{"formula": "SrF2", "sg": "Pnma", "case": "(001) surface, 11.1 Å film", "expt.": "SrF2 (fluorite, Fm-3m): surface energy 0.356 J/m² (controlled cleavage)", "xc": "DFT-LDA", "surface energy [J/m2]": 0.87}